According to r2SCAN+rVV10, Tl2Ac2NpS6 in C2/m, No. 12 has an energy of formation of -1.7 eV/atom.
At the r2SCAN+rVV10 level, Ba4NBr3 in Pmn2_1, No. 31 shows a nearest neighbours (Ba–N) of 2.48 Å and a nearest neighbours (Ba–Br) of 3.30 Å.
At the r2SCAN level, La2Zn4InGa3 in P-4m2 shows a colour CIELAB (L*) of 80, a colour CIELAB (a*) of 2, a colour CIELAB (b*) of 0.00 and a colour CIELAB (C*) of 2.
At the r2SCAN level, Sc4SnAsSe2 in P2/m shows an elastic constant (C46) of 15.6 GPa.